Simulation summary

Crystal & Space group & Functional & G-modulus [GPa] & E-modulus [GPa] \\
\hline
cubic dicalcium silicide & - & r²SCAN & 27 & 66 \\
Sc3CaO2N2 & Cmmm, no. 65 & r²SCAN & 136 & 327 \\
Mg4GeS5 & R-3m, no. 166 & r²SCAN & 53 & 129 \\
MgCu2S3 & Cc, no. 9 & r²SCAN & 16 & 44 \\